| Formula | System | Theory | Remark | Ru 3d5/2 binding energy shift relative to Ru bonded to 4 O in gas-phase RuO4, with the work function of the adsorbate-free surface added [eV] | Ruthenium 3d5/2 chemical shift (initial-state part, relative to ruthenium bonded to 4 O in RuO4 vapour, after adding the work function of the surface without adsorbates) [eV] | Screening contribution to the Ru 3d5/2 binding energy shift with respect to Ru bound to 4 O in gaseous RuO4, with the work function of the adsorbate-free surface added [eV] |
|---|---|---|---|---|---|---|
| pristine RuAl (110) facet | Ru atom (in O3Ru; bonded to 3 O, and to 2 Ru of the surface) of reacted RuO4 (split into O2Ru (on Al and Ru) and 2 × O (on Al and Ru)), coverage = 1.00/nm2 | r2SCAN ΔSCF on r2SCAN+rVV10 geometries | not checked against measurements; other products may be lower; less sure for a transition metal in a compound | -9.96 | -5.72 | -4.24 |